1. Al₂O₃ on (0001) Al₀.₂₅Ga₀.₇₅N, O atom (bonded to 4 Al at 1.83 to 2.01 Å; 2.2 Å from the defect's centre; 2.6 Å into the amorphous Al2O3 from the interface at the Ga face (0001) of Al0.25Ga0.75N) at an O vacancy (charge +2; 0.8 Å into the amorphous Al2O3 from the interface at the Ga face (0001) of Al0.25Ga0.75N) in a stack: HSE06 ΔSCF (remark: atoms' shifts narrowly missed their lab check; one small model of the interface; the glass has partly ordered) ΔEB(O 1s) relative to the same atom in the defect-free system 1.43 eV
2. rutile TiO2 with 1 Bi for Ti and 1 interstitial H in 8 formula units, lowest arrangement found, stress-free, space group P1, the ideal rutile cell's axes a ≤ b: r²SCAN+rVV10 (remark: this method missed its lab check; the cell is polar, so this may be a frozen ferroelectric's response; undoped rutile TiO2 comes out much too soft) soft-mode wavenumber along a 193 cm⁻¹, ω_soft (E ∥ b) 193 cm⁻¹, frequency of the soft mode polarized along c 108 cm⁻¹, fraction of the a-axis ionic permittivity due to the soft mode 0.13, b-axis soft-mode contribution normalized to the b-axis ionic dielectric constant 0.16, Δε_soft/ε_ion along c 0.20
3. (101) surface of α-cristobalite SiO₂ with 4.9 fluorine atoms per square nanometer, etch step (*O)SiF3 + H(g) → *OH + SiF3(g) (H• breaking the last Si-O back bond, from the O side; once the site has reacted with 2 HF), in-plane cell area of 1.63 nm²: HSE06-D3(BJ)//r²SCAN+rVV10 (remark: not checked against measurements; a better way to the gas may need less) energy required to desorb the volatile reaction product 0.52 eV
4. underdense amorphous InGaZnO₄ of density 5.24 g/cm³, H atom (of a hydroxyl; nearest O at 0.966 and 2.47 Å; its O has Ga at 1.88 Å (which has 4 O), In at 2.15 Å (5 O)) at interstitial H (charge +1; as a hydroxyl; nearest metals Ga at 2.4 Å, In at 2.6 Å, Zn at 3.2 Å, Zn at 3.4 Å and Ga at 3.8 Å): HSE06 on r²SCAN geometries (remark: such values missed their lab check, which had only other elements; a learned potential made the glass; the structure isn't a minimum in HSE06) electric quadrupole coupling constant C_Q of the ²H nucleus 0.299 MHz, EFG asymmetry parameter η 0.08
5. KNb4O6 [P4/mmm], r2SCAN structure: r2SCAN meta-GGA average Fermi velocity 4.92 ×10⁵ m/s
6. elemental silicon (Si), C in an interstitial position adjacent to O in an interstitial position, spin state with total moment 1 μB for defect charge +1 and 0 μB for defect charge 0: HISS + one-dimensional multiphonon theory with HSE06 coupling (remark: other routes probably dominate; such values missed their lab check badly, and real capture can be far faster) electron capture cross section by direct multiphonon emission at 300 K for the defect in charge state +1 2.4e-21 cm², direct NMP hole capture cross section, 300 K, charge state 0 2.9e-18 cm²
7. amorphous In-Ga-Zn oxide (In:Ga:Zn = 2:2:1), Ga atom (bonded to 4 O; 2.92 Å from the defect) at interstitial H (charge -1; as a hydroxyl; nearest metals Ga at 2.3 Å, In at 2.7 Å, Ga at 2.9 Å, In at 2.9 Å and Ga at 2.9 Å): HSE06 on r²SCAN geometries (remark: such values missed their lab check; a learned potential made the glass; metals trap two of the electrons, and in HSE06 such forms are almost never as stable as charge +1) ⁷¹Ga quadrupolar coupling constant C_Q 13.1 MHz
8. aqueous cleavage of the Si-O bond of Si(OH)2F-OSi(OH)3 (a cluster model of SiO2) by water (helped by acetic acid), 3 extra explicit H2O, [etchant] = 1 M, associative pathway: ωB97M-V/SMD//B3LYP-D4 (remark: this method missed its lab check) Eel(reactant complex) − Eel(separated reactants) -75.1 kJ mol⁻¹, ΔE‡_el (separated reactants → TS1, Si-O bond formation) -49.0 kJ mol⁻¹, electronic energy of formation of the first intermediate (adduct) from the isolated reactants -57.7 kJ mol⁻¹, electronic energy of the transition state involving 2 hydrogen transfers (TS2) referenced to the infinitely separated reactants -3.9 kJ mol⁻¹, electronic energy of the second reaction intermediate (adduct) measured from the reactants at infinite separation -36.8 kJ mol⁻¹, ΔEel of the Si–O bond-breaking transition state TS3 vs. separated reactants -26.3 kJ mol⁻¹